Calculated properties

[DFT-r2SCAN] Ba5GaRu2O11 [Pnma]: minimum gallium–oxygen bond distance d_min = 1.81 Å, minimum ruthenium–oxygen bond distance d_min = 1.87 Å, minimum barium–oxygen bond distance d_min = 2.47 Å